{"compound": "SrCu2O2", "space_group": "#141", "system": "uniaxial strain ε = +0.8% along [110]", "method": "r²SCAN+D4", "strain energy [meV atom⁻¹]": 0.175, "uniaxial stress (+ tensile, − compressive) [GPa]": 0.483}
{"compound": "hafnium triselenide", "space_group": "#11", "system": "uniaxial strain ε = -0.75% along [010]", "method": "HSE06+D3(BJ)", "mean atomic volume [Å^3/atom]": 22.2}
{"compound": "InB4P3As2", "space_group": "#44", "method": "r2SCAN", "mean atomic volume [Å^3/atom]": 14.8}
{"compound": "cobalt digermanide", "space_group": "#64", "system": "ε_biax = -1.5% in the (100) plane", "method": "PBEsol", "DOS near EF (about ±0.4 eV) [states/eV per atom]": 0.418, "strain energy [meV atom⁻¹]": 5.788, "direction-averaged in-plane stress σip (positive for tension) [GPa]": -4.552}
{"compound": "CsPSSe2", "space_group": "#71", "system": "uniaxial strain ε = +0.8% along [100]", "method": "MS1", "strain energy [meV atom⁻¹]": 0.081, "uniaxial stress (+ tensile, − compressive) [GPa]": 0.135}
{"compound": "Au4Pd3", "space_group": "#139", "system": "using the Au4Cu3 cell parameters", "method": "SevenNet-l3i5 (machine-learned potential)", "lowest optical phonon frequency at Γ (imaginary shown as negative) [cm⁻¹]": 61.23}
{"compound": "Sr2AgAs", "space_group": "#166", "method": "LAK", "E_form [eV atom⁻¹]": -0.80}
{"compound": "CdHg3ZnSe5", "space_group": "#44", "system": "pressure: 2 GPa", "method": "r²SCAN+SOC", "mean atomic volume [Å^3/atom]": 26.8}